First-principles data

At the DFT-r2SCAN level, a (110)-oriented cesium sodium iron chloride double perovskite surface (7.3 Å thick) shows a surface energy per unit area of 0.2 J/m2.

At the DFT-r2SCAN level, Ba3CaF8 [I4/mmm] shows an a-axis length of 6.015 Å and a lattice constant c of 11.97 Å.

According to r²SCAN+D3(BJ), an ultrathin sheet of NaAlP$_2$Se$_6$ [No. 5] (3-layer) has an electron affinity of 3.9 eV.

According to DFT-HSE06, intermetallic Ti$_3$RhCo$_4$Ir$_4$ [No. 10] (remark: doubtful: the cell isn't fully relaxed) has a magnetic moment of 0.7 μ_B/atom.

At the DFT-r2SCAN level, an Au$_{Si}$ center in niobium silicide (Nb$_3$Si$_2$) [No. 127] (1 out of 12) shows a ΔE$_{sub}$ of 1.2 eV.

According to DFT-PBEsol, Sr$_4$SiGeO$_8$ [No. 65] has a formation energy from the elements of -2.8 eV/atom.

At the DFT-r2SCAN level, a neutral Ti-on-Al antisite in TiCoAl [Cmcm] (36-atom cell) shows a density of electronic states g(E) within roughly 0.4 eV on either side of the Fermi level of 0.761 states/eV per atom.

At the DFT-PBEsol level, intermetallic BaCaAu$_2$ [No. 225] shows a density of electronic states g(E) within roughly 0.4 eV on either side of the Fermi level of 0.617 states/eV per atom.

According to BEEF-vdW, a (010) slab of calcium gold tin nitride (Ca$_4$AuSnN$_2$) [No. 38] (8.7 Å thick) has a workfunction of 3.3 eV.

At the DFT-HSE06 level, a (110) slab of rubidium silver rhodium chloride (Rb$_2$AgRhCl$_6$) [No. 225] (14.0 Å thick) shows an electron affinity of 5.2 eV.

According to TM, an ultrathin sheet of palladium tin selenide (PdSnSe$_4$) [No. 10] (2-layer) has an E$_{vac}$ − E$_{VBM}$ of 5.6 eV.

At the EAM (force field) level, a (100)-oriented intermetallic Pt$_5$Ag$_4$ surface [No. 139] (8.5 Å thick) shows a surface energy per unit area of 1.8 J/m2.

According to DFT-HSE06, a (100) slab of magnesium zinc sulfide (Mg$_2$Zn$_3$S$_5$) [No. 119] (7.7 Å thick) has a surface energy per unit area of 0.5 J/m2.

According to PET-OMat-S (machine-learned potential), a (101)-oriented intermetallic Zr$_4$FeAg surface [No. 124] (8.4 Å thick) has a surface energy per unit area of 1.5 J/m2.

According to SCAN, GeSi3C3Sn [P3m1] has a formation energy from the elements of 0.4 eV/atom.

According to DFT-HSE06, BSi$_2$As [No. 122] has a theoretical E$_g$^dir of 0.659 eV and a hole conductivity effective mass (directional harmonic mean) of 0.254 m₀.